Task: estimate the DFT-r2SCAN result for Pt₇Nb₂ in #12.
Answer: average distance from the Pt site to its first coordination shell 2.837 Å

Q: What does DFT-PBEsol give for Mn₆Mo₂VSi₃ in #12?
A: The softest optical mode frequency at q = 0 (negative if unstable) is 161.5 cm-1.

Q: What does N12 give for AlGaCuAu in #216?
A: The density of states within about 0.2 eV of the Fermi energy is 0.439 states/eV per atom and the average v_F is 9.024 10⁵ m/s.

Q: What does DFT-r2SCAN give for Pt₃Ni in #129?
A: The computed energy gap is 0.00 eV.

Task: estimate the DFT (LDA) result for AlCoSc₂ in #123 (remark: without LO-TO splitting).
Answer: top zone-centre optical mode 290 cm-1

Q: What does MACE-MPA-0 (machine-learned potential) give for Zn₄Hg₃Te₇ in #160 ((0001)-plane biaxial strain: -4.5%, cell clamped out of plane)?
A: The E_strain is 44.13 meV atom⁻¹ and the direction-averaged in-plane stress σ_ip (positive for tension) is -5.322 GPa.

Task: estimate the HLE17 result for Rh4CoSi2 in R-3m (spins parallel).
Answer: net magnetic moment μ 0.35 Bohr magnetons per atom

Task: estimate the HISS result for Nb₁₃LiO₃₃ in #12 (shear strain of +1.5% between the [100] and [010] directions) (remark: doubtful: the cells may differ in a second way, such as a distortion that only some of them made, so their differences needn't come from the stated change).
Answer: computed lowest direct bandgap 4.466 eV and harmonic mean of the directional hole effective masses 6.745 mₑ